DFT results

r²SCAN predicts that Ti8C5O3 (space group R-3m) has a near-Fermi-level density of states (DOS, window half-width ≈ 0.4 eV) of 0.349 states/eV per atom.
r²SCAN predicts that Au substituting for Cu (Au_Cu) (4-fold site) in mcbirneyite (Cu3V2O8) (site fraction 1/6) has a lattice parameter a of 5.190 Å, a b lattice parameter of 5.417 Å, a c of 6.544 Å, an average distance from the dopant site to its 4 nearest neighbors of 2.003 Å and a relative change in mean atomic volume of 2.533 %.
HISS predicts that Ag substituting for Cu in CuHfP2 (space group P4/nmm) (1 in 8) has a near-Fermi-level density of states (DOS, window half-width ≈ 0.4 eV) of 0.207 states/eV per atom.
HSE06 gives a Ru3Pt2Ag(0 1 0) slab (space group Cm) (5.4-Å-thick slab) (remark: doubtful: it includes the strain energy of another functional's geometry) a specific surface energy of 2.11 J/m².
r2SCAN+SOC predicts that a neutral Ag-on-Au antisite in Pd6AuAg (space group P4/mmm) (32-atom cell, from the pure elements) (remark: doubtful: it includes the strain energy of another functional's geometry) has an energy of formation of 0.12 eV.
r²SCAN predicts that HgZnTe2 (space group I-42d) has a bulk modulus B0 of 45 GPa.
r²SCAN gives Ce substituting for vanadium (Ce_V) in orthorhombic perovskite LaVO3 (site fraction 1/8) (remark: not the ground state) a near-Fermi-level density of states (DOS, window half-width ≈ 0.4 eV) of 0.263 states/eV per atom, a spin polarisation in the vicinity of the Fermi level of 99.81 %, a net spin magnetization integrated over the cell of 15 μB and a largest atomic spin magnetic moment of 1.747 μB.
optPBE-vdW gives As substituting for Te (site 5 of 5) in HfTi4Te10 (space group P-3m1) (1 in 30) a near-Fermi-level density of states (DOS, window half-width ≈ 0.4 eV) of 0.473 states/eV per atom.
GGA-PBEsol gives the (101) surface of Fe2Co2Pd (space group I4/mmm) (10.9 Å film) a near-Fermi-level density of states (DOS, window half-width ≈ 0.2 eV) of 0.857 states/eV per atom, a spin polarisation in the vicinity of the Fermi level of -50.65 % and a largest atomic spin magnetic moment of 2.991 μB.
GGA-PBEsol predicts that a Ta5Rh4Pt(1 1 0) slab (space group P4/mmm) (6.0-Å-thick slab) has a near-Fermi-level density of states (DOS, window half-width ≈ 0.2 eV) of 0.976 states/eV per atom.
SCAN gives a PbSnTe2(11-20) slab (space group R-3m) (6.7-Å-thick slab) (remark: doubtful: it includes the strain energy of another functional's geometry) a specific surface energy of 0.47 J/m².
HSE06 gives Ag substituting for Sn (AgSn) in SnSb2Te4 (space group R-3m) (site fraction 1/4) (remark: doubtful: it includes the strain energy of another functional's geometry) a substitutional energy of 0.51 eV.
GGA-PBEsol predicts that a neutral Nb-on-Ta antisite (site 2 of 4) in Ta5Nb2MoC8 (space group C2/m) (32-atom cell) has a near-Fermi-level density of states (DOS, window half-width ≈ 0.4 eV) of 0.330 states/eV per atom.
r2SCAN+rVV10 gives a free-standing 2D crystal of ScSb5Se6Te3 (space group Cm) (1 ML) (remark: doubtful) an ionisation energy of 4.87 eV.
GGA-PBEsol gives Ba2ZnAsBi (space group P21/m) a volume of 34.7 Å^3/atom.
optB88-vdW predicts that the neutral B interstitial (B_i) in SrMg6Al2 (space group P4/mmm) (calculated in a cell of 72 atoms) has a near-Fermi-level density of states (DOS, window half-width ≈ 0.4 eV) of 0.432 states/eV per atom.